DFT results

[PET-OMat-S (machine-learned potential)] HfZrSbAs [P63mc, #186]: relative energy E_rel (reference: P-6m2 ordering) = -0.796 meV atom⁻¹
[TPSS] Li2Ba2AsBi [Ama2, #40] (remark: doubtful: it includes the strain energy of another functional's geometry): relative energy E_rel (reference: P-6m2 ordering) = -2.440 meV atom⁻¹
[PET-OMat-S (machine-learned potential)] Zr4AlIn [Pmma, #51]: relative energy E_rel (reference: P-6m2 ordering) = -1.267 meV atom⁻¹
[MACE-MPA-0 (machine-learned potential)] AgAuIn4 [Pmma, #51] (remark: doubtful: the cells may differ in a second way, such as a distortion that only some of them made, so their differences needn't come from the stated change): relative energy E_rel (reference: P-6m2 ordering) = -15.82 meV atom⁻¹
[SCAN] Na2TaVS4 [P-62m, #189] (remark: doubtful: it includes the strain energy of another functional's geometry): relative energy E_rel (reference: P-6m2 ordering) = -3.617 meV atom⁻¹
[RPA@r2SCAN] Cr2CN [Pmma, #51]: relative energy E_rel (reference: P-6m2 ordering) = 4.603 meV atom⁻¹
[DFT-PBEsol] Ca2Cu2AsSb [Ama2, #40]: relative energy E_rel (reference: P-6m2 ordering) = -10.16 meV atom⁻¹
[rev-vdW-DF2] HfNbCS [P3m1, #156] (remark: doubtful: it includes the strain energy of another functional's geometry): relative energy E_rel (reference: P-6m2 ordering) = 6.420 meV atom⁻¹
[DFT (r2SCAN)] Ca2AgAuAs2 [Pmmn]: relative energy E_rel (reference: P-6m2 ordering) = 2.597 meV atom⁻¹
[DFT (r2SCAN)] CaLaGdCu6 [P63/mmc, #194] (remark: doubtful): relative energy E_rel (reference: P-6m2 ordering) = -3.858 meV atom⁻¹
[hybrid DFT (HSE06)] Mg4Pd2GaAl [P-6, #174] (remark: doubtful: it includes the strain energy of another functional's geometry): relative energy E_rel (reference: P-6m2 ordering) = -1.545 meV atom⁻¹
[LDA (VWN)] YRu3AlSn [P6/mmm, #191] (remark: doubtful: it includes the strain energy of another functional's geometry): relative energy E_rel (reference: P-6m2 ordering) = 1.092 meV atom⁻¹
[DFT (r2SCAN)] HfTi3Sn2 [P-3m1], P-3m1 order with 57% unlike pairs: relative energy E_rel (reference: P-6m2 ordering) = -70.34 meV atom⁻¹
[vdW-DF3-opt2] Sr4PdCuZn2 [P-6, #174] (remark: doubtful: it includes the strain energy of another functional's geometry): relative energy E_rel (reference: P-6m2 ordering) = 0.557 meV atom⁻¹
[BEEF-vdW] W2MoCrN4 [P-6] (remark: doubtful: it includes the strain energy of another functional's geometry): relative energy E_rel (reference: P-6m2 ordering) = -13.34 meV atom⁻¹
[hybrid DFT (HSE06)] La2S2HF [Ama2, #40]: relative energy E_rel (reference: P-6m2 ordering) = 0.312 meV atom⁻¹